Computed values

Q: What does r2SCAN+rVV10 give for one Au atom adsorbed on the Mo(110) slab with an applied equibiaxial tensile strain of 3%?
A: The adatom–Mo bond length (shortest) at the most stable site is 2.69 Å, the elevation above the unadsorbed surface's outermost atom at the energetically lowest site is 2.03 Å, the Bader charge q in the most favorable site is -0.61 e and the adatom local spin magnetic moment, magnitude, by Hirshfeld analysis at the energetically most favourable site is 0.00 μ_B.